Computed values

| Formula | Symmetry | Case | Functional | Mean atomic volume [Å³/atom] |
|---|---|---|---|---|
| ScInN$_{2}$ | P$\bar{4}$m2 | -0.5% biaxial strain in the (001) plane | DFT-PBE | 15.3 |
| B4 MgSe | - | at 1.5 GPa | DFT-PBEsol | 25.4 |